derived from HSE06, and from the study of self-trapping (r2SCAN, with the carrier's self-interaction removed), with any spin-orbit correction gives β-MgMoO4 (space group C2/m) a computed electron polaron level relative to the valence band maximum, with any spin-orbit correction to Eg of 3.35 eV.
r2SCAN gives O32 Sn3 Ti1 Zr12 (space group I-43m) a bulk modulus B of 227 GPa.
HSE06 predicts that As1 In1 Te1 Zn1 (space group Pmn21) has an E_form of -0.47 eV/atom.
RPBE gives the (110) facet of Co2 Ge1 Mn1 (space group Fm-3m) a DFT (RPBE) adsorption energy for O* of -0.388 eV.